{"formula": "rhombohedral AlIn2GaO6", "sg": "R3", "xc": "LDA (VWN)", "remark": "doubtful: it includes the strain energy of another functional's geometry", "mixing energy relative to AlGa3O6 and AlIn3O6 in the R3 structure [meV/atom]": 7.345}